Simulation summary

PaRh6SbAs3 [P-6m2]
functional: r²SCAN
formation energy: -0.65 eV/atom

Sr$_{3}$MnN$_{3}$H [#176]
functional: r²SCAN
remark: the magnetic order is undecided
largest atomic moment: 0.89 μB
magnetisation: 0.09 T
size of the spin polarisation at Fermi level: 100 %
lead of parallel spins over the best other order: 3 meV per magnetic atom

VTcCl6 [P-1]
functional: r2SCAN+U+rVV10
magnetic moment: 0.00 μB/atom

NaCaYF$_{6}$ [#143]
functional: HSE
calculated band gap: 9.82 eV

BiZnO$_{2}$Cl [#99]
functional: r2SCAN+rVV10
density: 6.43 g/cm³
energy above competing phases: 47 meV/atom
cohesive energy: 3.74 eV/atom

MoReB [#127]
functional: GGA-PBE
shear modulus: 156 GPa
Young's modulus: 405 GPa

GaAlF4 [F-43m]
functional: GGA-PBE
volume: 37.7 Å³/atom

terbium iron garnet (TbIG)
functional: r2SCAN+U
formation energy: -2.60 eV/atom

Li$_{2}$CuP [#194]
functional: HSEsol
density: 3.41 g/cm³
energy above competing phases: -82 meV/atom

Li$_{2}$BeO$_{2}$ [#14]
functional: r²SCAN
magnetic moment: 0.00 μB/atom

SrLu$_{2}$O(BO$_{3}$)$_{2}$ [#38]
functional: r²SCAN
magnetic moment: 0.00 μB/atom

Ce2Ni2Sn [Immm]
functional: GGA-PBE
largest atomic moment: 0.60 μB
magnetisation: 0.16 T
size of the spin polarisation at Fermi level: 58 %
lead of parallel spins over the best other order: 14 meV per magnetic atom